DFT results

formula	space group	case	functional	remark	result
CoNi2Si6	P-3m1, No. 164	Fe-on-Ni substitution (Fe_Ni), 12.5% Fe	PBEsol	-	lattice constant a 3.777 Å; lattice constant c 9.249 Å; mean distance from the doped site to its 8 nearest neighbours 2.289 Å; change in volume per atom -0.209 %
ordered W0.5Mo0.5S2	P-6m2, No. 187	Sb-on-Mo substitution (Sb_Mo), 1 in 4	r2SCAN+D3(BJ)	doubtful	lattice constant c 12.23 Å
InGaAl2O6	R3, No. 146	neutral In-on-Ga antisite (In_Ga), 40-atom cell, from the pure elements	PBE+D3(BJ)	doubtful: it includes the strain energy of another functional's geometry	defect formation energy 1.09 eV
In8N7As	Cm, No. 8	Zn-on-In substitution (Zn_In) (site 8 of 8), 12.5% Zn	PBE	doubtful	density of states within about 0.4 eV of the Fermi level 0.162 states/eV per atom